DFT results

ordered Hf₀.₂₅Ti₀.₇₅O₂ (#21), (011) facet | r²SCAN+rVV10 | surface energy per unit area: 1.2 J/m2
NiCu₂Zn₂ (#139), (103) facet, no spin | r²SCAN | surface energy per unit area: 1.6 J/m2
cerussite (PbCO₃) (#62), (102) facet | r²SCAN | surface energy per unit area: 0.3 J/m2
Ag₂O₃ (#43), (100) facet | r²SCAN (remark: may be polar) | surface energy per unit area: 0.9 J/m2
Hg₃Te₂Se (#44), (010) facet | r²SCAN+rVV10 (remark: perhaps lowered by a distortion) | surface energy per unit area: 0.2 J/m2
SrZrVGeO (#129), (001) facet | r²SCAN | surface energy per unit area: 0.4 J/m2
Na2MgO2 (Immm), (101) surface | r²SCAN | surface energy per unit area: 0.5 J/m2
Li₃YSb₂ (#164), (0001) facet, another cut | r²SCAN+rVV10 | surface energy per unit area: 0.8 J/m2
AgIrO2 (R-3m), (0001) surface | r²SCAN (remark: may be polar) | surface energy per unit area: 0.7 J/m2
Ag₃Al₂C (#194), (10-10) facet | r²SCAN | surface energy per unit area: 1.0 J/m2
PdS2 (C2/c), (11-2) surface | r²SCAN+rVV10 | surface energy per unit area: 1.0 J/m2
BaCu2O2 (I41/amd), (100) surface | r²SCAN+rVV10 (remark: may be polar) | surface energy per unit area: 1.0 J/m2